Simulation summary

DFT (PBEsol) predicts that chalcopyrite InAuTe2 has a formation enthalpy of -0.17 eV/atom. r2SCAN+rVV10 predicts that CaH2Se2 (No. 164) has a formation enthalpy of -0.87 eV/atom. PBEsol+D3 gives Na2BrI (No. 74) a formation enthalpy of -1.79 eV/atom. DFT-LDA gives Sn3CoNi3 (No. 8) (remark: doubtful: it includes the strain energy of another functional's geometry) a formation enthalpy of -0.09 eV/atom. TPSS predicts that NiB2SiO6 (No. 148) (remark: doubtful: it includes the strain energy of another functional's geometry) has a formation enthalpy of -2.15 eV/atom. RPA@r2SCAN gives Al2In (No. 139) (remark: doubtful: it includes the strain energy of another functional's geometry) a formation enthalpy of 0.13 eV/atom. r2SCAN meta-GGA gives Ir2V3Zr3 (No. 25) a formation enthalpy of -0.34 eV/atom. DFT (PBEsol) predicts that TiIr4In3 (I4/mmm) has a formation enthalpy of -0.32 eV/atom.